Simulation summary

We ran r²SCAN+rVV10 on the 10-cation-layer free-standing (11-20) slab of hexagonal wurtzite GaN (P63mc) (with 3 H2O taken up on each face per 29 Å² cell) (remark: not checked against measurements) and found that its energy above the bulk hexagonal wurtzite phase (P63mc) plus free H2O at 0 K is -203.1 meV per cation.

When the 6-cation-layer free-standing (10-10) slab of hexagonal wurtzite AlN (P63mc) (2×1 cell, with 3 H2O taken up on each face per 31 Å² cell) is calculated with r²SCAN on r²SCAN+rVV10 geometries (remark: not checked against measurements), the energy above the bulk hexagonal wurtzite phase (P63mc) plus free H2O at 0 K is -279.8 meV per cation.